Relaxed structures from a DFT study of the recoil ejection of AlCl2 from the surface of initially bare Al(100), then modified (added Cl: 18.9 per nm²)

They can include metastable forms, forms that only their symmetry keeps from distorting, and reference structures, such as a clean host or a free molecule. Many lattices were held, and may come from another functional. Learned potentials proposed many of the starting structures, and made any amorphous part.

A slab (80 Al and 24 Cl atoms), relaxed in r2SCAN with the first 32 atoms held:
104
Lattice="11.281 0 0 0 11.281 0 0 0 28" pbc="T T F"
Al 1.41 1.41 2
Al 4.23 1.41 2
Al 7.051 1.41 2
Al 9.871 1.41 2
Al 1.41 4.23 2
Al 4.23 4.23 2
Al 7.051 4.23 2
Al 9.871 4.23 2
Al 1.41 7.051 2
Al 4.23 7.051 2
Al 7.051 7.051 2
Al 9.871 7.051 2
Al 1.41 9.871 2
Al 4.23 9.871 2
Al 7.051 9.871 2
Al 9.871 9.871 2
Al 0 0 3.994
Al 2.82 0 3.994
Al 5.641 0 3.994
Al 8.461 0 3.994
Al 0 2.82 3.994
Al 2.82 2.82 3.994
Al 5.641 2.82 3.994
Al 8.461 2.82 3.994
Al 0 5.641 3.994
Al 2.82 5.641 3.994
Al 5.641 5.641 3.994
Al 8.461 5.641 3.994
Al 0 8.461 3.994
Al 2.82 8.461 3.994
Al 5.641 8.461 3.994
Al 8.461 8.461 3.994
Al 1.435 1.415 6.053
Al 4.239 1.421 6.056
Al 7.022 1.377 6.085
Al 9.822 1.392 6.085
Al 1.378 4.218 6.054
Al 4.216 4.226 6.075
Al 7.089 4.227 6.084
Al 9.861 4.221 6.062
Al 7.022 7.017 6.085
Al 9.822 7.032 6.085
Al 1.435 7.056 6.053
Al 4.239 7.061 6.056
Al 1.378 9.859 6.054
Al 4.216 9.867 6.075
Al 7.089 9.867 6.084
Al 9.861 9.862 6.062
Al 2.817 0.026 7.976
Al 11.237 0.028 8.032
Al 8.477 2.8 8.033
Al 2.817 5.666 7.976
Al 11.237 5.668 8.032
Al 8.477 8.441 8.033
Al 11.273 2.741 8.061
Al 5.654 2.841 8.057
Al 2.799 2.866 8.115
Al 5.636 5.56 8.088
Al 11.272 8.381 8.061
Al 2.799 8.506 8.115
Al 5.655 8.482 8.057
Al 5.636 11.2 8.088
Al 8.428 0.018 8.23
Al 8.428 5.659 8.23
Al 4.183 1.403 9.792
Al 1.387 4.387 9.83
Al 4.184 7.043 9.792
Al 1.387 10.027 9.829
Al 9.908 4.12 9.902
Al 9.908 9.76 9.902
Al 6.972 1.437 10.047
Al 6.972 7.076 10.047
Cl 7.471 3.218 11.244
Cl 7.472 8.858 11.244
Cl 1.669 0.095 11.531
Cl 1.669 5.737 11.53
Al 4.501 0.424 12.095
Al 4.501 6.065 12.095
Al 10.545 3.214 12.239
Al 10.545 8.855 12.24
Cl 6.701 0.404 12.285
Cl 6.701 6.045 12.285
Cl 9.814 1.048 12.506
Cl 4.236 3.839 12.531
Cl 9.815 6.688 12.507
Cl 4.236 9.479 12.531
Cl 1.183 2.949 13.057
Cl 1.183 8.589 13.059
Cl 9.368 3.877 14.088
Cl 9.367 9.518 14.087
Cl 3.959 1.029 14.221
Cl 3.96 6.67 14.222
Al 9.87 0.328 14.66
Al 4.326 3.201 14.713
Al 9.871 5.968 14.66
Al 4.326 8.842 14.713
Cl 6.249 3.665 15.305
Cl 6.249 9.305 15.306
Cl 0.492 0.513 15.439
Cl 0.493 6.152 15.44
Cl 8.249 0.974 15.775
Cl 8.25 6.614 15.776
Cl 2.797 3.692 16.011
Cl 2.797 9.334 16.011
